amorphous In-Zn mixed oxide with a molar In-to-Zn ratio of 2:1, O atom (bonded to 3 In and 1 Zn; 2.87 Å from the defect) (the higher in coupling of 2 such) at interstitial H (charge -1; as H on metal; nearest metals In at 1.8 Å, In at 2.0 Å, Zn at 2.9 Å, Zn at 3.1 Å and In at 3.4 Å) | LAK on r2SCAN geometries (remark: such values missed their lab check; a learned potential made the glass; usually not the lowest form at this charge) | ¹⁷O QCC (C_Q) 2.42 MHz
amorphous Ga-Zn mixed oxide with a molar Ga-to-Zn ratio of 1:5, O atom (bonded to 1 Ga and 2 Zn; 3.12 Å from the defect) at an O vacancy (charge +2; the missing O was bonded to 1 Ga and 3 Zn; nearest metals Ga at 2.0 Å, Zn at 2.1 Å, Zn at 2.6 Å, Zn at 2.7 Å and Ga at 3.2 Å) | HSE06 on r2SCAN geometries (remark: such values missed their lab check; a learned potential made the glass; the sign means little, as η is near 1) | ¹⁷O QCC (C_Q) 2.78 MHz
amorphous Ga-Zn oxide (Ga:Zn = 1:1), O atom (bonded to 3 Ga; 3.22 Å from the defect) at interstitial H (charge -1; as a hydroxyl; nearest metals Zn at 2.4 Å, Ga at 2.5 Å, Ga at 2.6 Å, Zn at 2.7 Å and Ga at 3.0 Å) | r2SCAN meta-GGA (remark: such values missed their lab check; a learned potential made the glass; metals trap two of the electrons; includes a lasting rearrangement of the glass) | ¹⁷O QCC (C_Q) 4.46 MHz | asymmetry parameter η of the electric field gradient tensor 0.10
amorphous Ga-Zn mixed oxide with a molar Ga-to-Zn ratio of 2:1, O atom (neighbours Ga at 1.86 Å (which has 4 O), Ga at 1.89 Å (4 O), Ga at 1.95 Å (3 O); 3.18 Å from the defect) at an O vacancy (charge 0; the missing O was bonded to 2 Ga and 1 Zn; nearest metals Zn at 1.6 Å, Ga at 1.7 Å, Ga at 2.4 Å, Ga at 3.1 Å and Ga at 3.2 Å) | LAK on r2SCAN geometries (remark: such values missed their lab check; a learned potential made the glass) | ¹⁷O QCC (C_Q) 4.76 MHz | asymmetry parameter η of the electric field gradient tensor 0.28
amorphous In-Ga-Zn-O (In:Ga:Zn = 3:2:1), O atom (bonded to 1 In and 2 Ga at 1.83 to 2.17 Å), pristine, quenched model 7 | r2SCAN meta-GGA (remark: such values missed their lab check; a learned potential made the glass) | ¹⁷O QCC (C_Q) 4.51 MHz | asymmetry parameter η of the electric field gradient tensor 0.55
amorphous Ga-Zn mixed oxide with a molar Ga-to-Zn ratio of 5:1, O atom (bonded to 1 Ga and 2 Zn; 2.72 Å from the defect) at an O vacancy with one H 2.9 Å away (charge -1; as H on metal; the missing O was bonded to 3 Ga; the metals nearest to the vacant site are Ga at 1.5 Å, Ga at 1.6 Å, Ga at 2.1 Å, Ga at 3.1 Å and Ga at 3.5 Å) | HSE06 on r2SCAN geometries (remark: such values missed their lab check; a learned potential made the glass; metals trap two of the electrons) | ¹⁷O QCC (C_Q) 5.61 MHz
amorphous In-Ga-Zn oxide (In:Ga:Zn = 1:4:1), O atom (bonded to 1 In, 1 Ga and 2 Zn; 3.86 Å from the defect) at interstitial H (charge +1; as a hydroxyl; nearest metals Zn at 2.4 Å, In at 2.7 Å, In at 2.8 Å, Zn at 2.9 Å and Ga at 3.2 Å) | LAK on r2SCAN geometries (remark: such values missed their lab check; a learned potential made the glass) | ¹⁷O QCC (C_Q) 3.32 MHz
amorphous In-Ga oxide (In:Ga = 2:1), O atom (bonded to 3 In; 2.69 Å from the defect) at an O vacancy (charge +2; the missing O was bonded to 2 In and 1 Ga; nearest metals In at 2.2 Å, In at 2.2 Å, Ga at 2.9 Å, In at 3.1 Å and Ga at 3.2 Å) | HSE06 on r2SCAN geometries (remark: such values missed their lab check; a learned potential made the glass) | ¹⁷O QCC (C_Q) 5.58 MHz
amorphous In-Zn oxide (In:Zn = 1:2), O atom (bonded to 2 In and 2 Zn at 2.00 to 2.22 Å) (the lower in coupling of 2 such), defect-free, quenched sample 7 | r2SCAN meta-GGA (remark: such values missed their lab check; a learned potential made the glass) | ¹⁷O QCC (C_Q) -2.78 MHz | asymmetry parameter η of the electric field gradient tensor 0.69
amorphous Ga-Zn mixed oxide with a molar Ga-to-Zn ratio of 1:2, O atom (bonded to 1 Ga and 3 Zn; 3.32 Å from the defect) at interstitial H (charge -1; as H on metal; nearest metals Ga at 1.6 Å, Ga at 2.4 Å, Zn at 3.0 Å, Zn at 3.2 Å and Zn at 3.3 Å) | HSE06 on r2SCAN geometries (remark: such values missed their lab check; a learned potential made the glass; usually not the lowest form at this charge; includes a lasting rearrangement of the glass) | ¹⁷O QCC (C_Q) -3.05 MHz
amorphous In-Ga mixed oxide with a molar In-to-Ga ratio of 1:2, O atom (bonded to 1 In and 2 Ga; 2.83 Å from the defect) at an O vacancy holding one H (charge -1; as H on metal; the missing O was bonded to 2 In and 2 Ga; nearest metals In at 1.8 Å, Ga at 2.0 Å, In at 2.1 Å, Ga at 2.5 Å and Ga at 3.7 Å) | LAK on r2SCAN geometries (remark: such values missed their lab check; a learned potential made the glass; metals trap two of the electrons, and in HSE06 such forms are almost never as stable as charge +1) | ¹⁷O QCC (C_Q) 4.53 MHz
amorphous InGaZnO4 cooled from the melt at 270 K/ps, O atom (bonded to 3 In and 1 Ga; 3.69 Å from the defect) at an O vacancy with one H 4.0 Å away (charge +1; as H on metal; the missing O was bonded to 1 In and 2 Zn; the metals nearest to the vacant site are Zn at 1.8 Å, In at 2.2 Å, Zn at 2.3 Å, In at 2.8 Å and Ga at 3.1 Å) | LAK on r2SCAN geometries (remark: such values missed their lab check; a learned potential made the glass; includes a lasting rearrangement of the glass) | ¹⁷O QCC (C_Q) 1.94 MHz